First-principles data

Compound & System & Theory & Remark & Result \\
\hline
the gas-phase protolysis ScBr3 + (CH3)2NNH2 → Sc(CH3N(CH3)NH)Br2 + HBr & - & PBE0-D3(BJ)//ωB97X-D3(BJ) & the same calculation in ωB97M-V missed its lab check on transition metals' reaction enthalpies & molar reaction enthalpy Δ$_r$H at T = 298 K 10.9 kJ mol⁻¹ \\
vapor-phase conversion of TaBr$_5$ and GeH$_4$ into TaHBr$_4$ and GeH$_3$Br by exchange of ligands & - & PW6B95-D3(BJ)//ωB97X-D3(BJ) & not checked against measurements & molar reaction enthalpy Δ$_r$H at T = 298 K 44.4 kJ mol⁻¹ \\
abstraction reaction WOF$_4$ + SiH$_3$ → WOF$_3$ + SiH$_3$F in the gas phase & - & CCSD(T)//ωB97X-D3(BJ) & the same calculation in ωB97M-V missed its lab check on transition metals' reaction enthalpies; strong spin-orbit coupling is left out & molar reaction enthalpy Δ$_r$H at T = 298 K -87.8 kJ mol⁻¹ \\
gas-phase oxidative addition WCp2 + HI → WHCp2I & - & PBE0-D3(BJ)//ωB97X-D3(BJ) & the same calculation in ωB97M-V missed its lab check on transition metals' reaction enthalpies; strong spin-orbit coupling is left out & molar reaction enthalpy Δ$_r$H at T = 298 K -244.3 kJ mol⁻¹ \\
gas-phase reaction NiCl$_2$ + HN(CH$_3$)$_2$ → Ni(N(CH$_3$)$_2$)Cl + HCl & - & PW6B95-D3(BJ)//ωB97X-D3(BJ) & the same calculation in ωB97M-V missed its lab check on transition metals' reaction enthalpies & molar reaction enthalpy Δ$_r$H at T = 298 K 54.9 kJ mol⁻¹ \\
gas-phase abstraction Co(tmeda)Cl$_2$ + Cl → Co(CH$_3$N(CH$_2$)CH$_2$CH$_2$N(CH$_3$)CH$_3$)Cl$_2$ + HCl & tmeda: tetramethylethylenediamine & r²SCAN-D4//ωB97X-D3(BJ) & the same calculation in ωB97M-V missed its lab check on transition metals' reaction enthalpies; spin-contaminated & molar reaction enthalpy Δ$_r$H at T = 298 K -116.3 kJ mol⁻¹ \\
vapor-phase conversion of InH(CH$_3$)$_2$ and SiH$_4$ into InH$_2$(CH$_3$) and SiH$_3$CH$_3$ by exchange of ligands & - & PBE0-D3(BJ)//ωB97X-D3(BJ) & not checked against measurements & molar reaction enthalpy Δ$_r$H at T = 298 K -22.0 kJ mol⁻¹ \\
gas-phase reaction NbClF$_4$ + HCl → NbCl$_2$F$_3$ + HF & - & PW6B95-D3(BJ)//ωB97X-D3(BJ) & the same calculation in ωB97M-V missed its lab check on transition metals' reaction enthalpies & molar reaction enthalpy Δ$_r$H at T = 298 K 24.9 kJ mol⁻¹ \\
oxidative addition Mo(CH$_2$CHCHCH$_2$)$_2$(g) + SiH$_4$(g) → MoH(CH$_2$CHCHCH$_2$)$_2$(SiH$_3$)(g) & - & ωB97M-V//ωB97X-D3(BJ) & this method missed its lab check on transition metals' reaction enthalpies; the bond is only partly broken in the product & molar reaction enthalpy Δ$_r$H at T = 298 K -144.2 kJ mol⁻¹; Gibbs free energy of the products relative to the reactants at 100 °C and 1 bar -79.1 kJ mol⁻¹; Gibbs free energy of the products relative to the reactants at 200 °C and 1 bar -61.8 kJ mol⁻¹; Gibbs free energy of the products relative to the reactants at 300 °C and 1 bar -44.7 kJ mol⁻¹; Gibbs free energy of the products relative to the reactants at 400 °C and 1 bar -27.8 kJ mol⁻¹ \\
the gas-phase abstraction RuF5 + GeH3 → RuF4 + GeH3F & - & PW6B95-D3(BJ)//ωB97X-D3(BJ) & the same calculation in ωB97M-V missed its lab check on transition metals' reaction enthalpies & molar reaction enthalpy Δ$_r$H at T = 298 K -278.3 kJ mol⁻¹ \\
vapor-phase conversion of CoCl$_2$ and SiH$_2$Cl$_2$ into CoHCl and SiHCl$_3$ by exchange of ligands & - & r²SCAN-D4//ωB97X-D3(BJ) & not checked against measurements & molar reaction enthalpy Δ$_r$H at T = 298 K 71.2 kJ mol⁻¹ \\
the gas-phase protolysis NbH3Cp2 + HCOOH → NbH3(HCOO)Cp + CpH & - & PW6B95-D3(BJ)//ωB97X-D3(BJ) & the same calculation in ωB97M-V missed its lab check on transition metals' reaction enthalpies & molar reaction enthalpy Δ$_r$H at T = 298 K 103.2 kJ mol⁻¹ \\
gas-phase ligand exchange Mo((CH3)3CN)2(N(CH3)2)2 + SiH2Cl2 → MoH((CH3)3CN)2(N(CH3)2) + SiHCl2N(CH3)2 & - & ωB97M-V//ωB97X-D3(BJ) & not checked against measurements & molar reaction enthalpy Δ$_r$H at T = 298 K -29.9 kJ mol⁻¹; Gibbs free energy of the products relative to the reactants at 100 °C and 1 bar -34.4 kJ mol⁻¹; Gibbs free energy of the products relative to the reactants at 200 °C and 1 bar -36.1 kJ mol⁻¹; Gibbs free energy of the products relative to the reactants at 300 °C and 1 bar -37.9 kJ mol⁻¹; Gibbs free energy of the products relative to the reactants at 400 °C and 1 bar -39.8 kJ mol⁻¹ \\
the gas-phase protolysis Si(CH3)(NH2)3 + NH3 → Si(NH2)4 + CH4 & - & CCSD(T)//ωB97X-D3(BJ) & - & molar reaction enthalpy Δ$_r$H at T = 298 K -73.5 kJ mol⁻¹ \\
the gas-phase reaction Ru(cyclo[CHCHCHCHN])(EtCp) + C6H5OH → Ru(OC6H5)(cyclo[CHCHCHCHN]) + EtCpH & second reactant: a molecular model of a phenolic hydroxyl; surface modeled: an oxidised carbon mask, or a resist; EtCpH: 1-ethylcyclopentadiene & r²SCAN-D4//ωB97X-D3(BJ) & not checked against measurements; the new group bends back onto the metal, which a surface may not allow & molar reaction enthalpy Δ$_r$H at T = 298 K 215.7 kJ mol⁻¹ \\
vapor-phase conversion of Al(C$_2$H$_5$)Cl$_2$ and Zn(C$_2$H$_5$)$_2$ into Al(C$_2$H$_5$)$_2$Cl and Zn(C$_2$H$_5$)Cl by exchange of ligands & - & r²SCAN-D4//ωB97X-D3(BJ) & not checked against measurements & molar reaction enthalpy Δ$_r$H at T = 298 K -2.8 kJ mol⁻¹ \\
vapor-phase conversion of WHF$_5$ and AlH$_3$ into WH$_2$F$_4$ and AlH$_2$F by exchange of ligands & - & CCSD(T)//ωB97X-D3(BJ) & not checked against measurements & molar reaction enthalpy Δ$_r$H at T = 298 K -107.1 kJ mol⁻¹ \\
vapor-phase conversion of SnCl$_2$ and SiH$_2$Cl$_2$ into SnHCl and SiHCl$_3$ by exchange of ligands & - & ωB97M-V//ωB97X-D3(BJ) & not checked against measurements & molar reaction enthalpy Δ$_r$H at T = 298 K 51.8 kJ mol⁻¹; Gibbs free energy of the products relative to the reactants at 100 °C and 1 bar 53.2 kJ mol⁻¹; Gibbs free energy of the products relative to the reactants at 200 °C and 1 bar 53.4 kJ mol⁻¹; Gibbs free energy of the products relative to the reactants at 300 °C and 1 bar 53.5 kJ mol⁻¹; Gibbs free energy of the products relative to the reactants at 400 °C and 1 bar 53.6 kJ mol⁻¹ \\
gas-phase reaction Ta(CH$_3$)$_3$Cl$_2$ + CH$_3$CH$_2$OH → Ta(CH$_3$CH$_2$O)(CH$_3$)$_2$Cl$_2$ + CH$_4$ & - & r²SCAN-D4//ωB97X-D3(BJ) & the same calculation in ωB97M-V missed its lab check on transition metals' reaction enthalpies & molar reaction enthalpy Δ$_r$H at T = 298 K -183.2 kJ mol⁻¹ \\
vapor-phase conversion of SiF(CH$_3$)$_3$ and Al(CH$_3$)$_3$ into Si(CH$_3$)$_4$ and Al(CH$_3$)$_2$F by exchange of ligands & - & PBE0-D3(BJ)//ωB97X-D3(BJ) & not checked against measurements & molar reaction enthalpy Δ$_r$H at T = 298 K -45.0 kJ mol⁻¹ \\
gas-phase ligand exchange WO2Cl2 + Al(N(CH3)2)3 → WO2(N(CH3)2)Cl + Al(N(CH3)2)2Cl & - & r²SCAN-D4//ωB97X-D3(BJ) & not checked against measurements & molar reaction enthalpy Δ$_r$H at T = 298 K -72.4 kJ mol⁻¹ \\
oxidative addition RhH(PF$_3$)$_3$(g) + N$_2$H$_4$(g) → RhH(NH$_2$)$_2$(PF$_3$)$_3$(g) & - & PW6B95-D3(BJ)//ωB97X-D3(BJ) & the same calculation in ωB97M-V missed its lab check on transition metals' reaction enthalpies; a species has a lower, rearranged form; a species is a high-lying quintet, not what would really form & molar reaction enthalpy Δ$_r$H at T = 298 K 371.5 kJ mol⁻¹ \\
vapor-phase conversion of GaF$_3$ and In(CH$_3$)$_3$ into Ga(CH$_3$)F$_2$ and In(CH$_3$)$_2$F by exchange of ligands & - & r²SCAN-D4//ωB97X-D3(BJ) & not checked against measurements & molar reaction enthalpy Δ$_r$H at T = 298 K -66.8 kJ mol⁻¹ \\
vapor-phase conversion of InF$_3$ and SiH(CH$_3$)$_3$ into InHF$_2$ and SiF(CH$_3$)$_3$ by exchange of ligands & - & PBE0-D3(BJ)//ωB97X-D3(BJ) & not checked against measurements & molar reaction enthalpy Δ$_r$H at T = 298 K -137.2 kJ mol⁻¹ \\